First-principles data

compound & space group & case & method & result \\
\hline
LiFeP & P4/nmm & molybdenum atom occupying an iron lattice site, site fraction 1/8 & revTPSS & density of states within about 0.4 eV of the Fermi level 0.459 states/eV per atom; spin polarisation near the Fermi level -23.48 %; net spin moment of the cell 3.578 μB; largest spin moment on one atom 0.914 μB \\
HfTi2N3 & I4/mmm & neutral Ti vacancy, 30-atom cell & PBEsol & density of states within about 0.4 eV of the Fermi level 0.287 states/eV per atom \\
CsCNS & Pnma & (100) surface, 12.3 Å film & PBEsol & electron affinity 1.38 eV \\
Hf$_3$Zr$_2$S$_9$Se & Cm & 2D sheet, thickness 1 layer & LDA & ionization potential 6.31 eV \\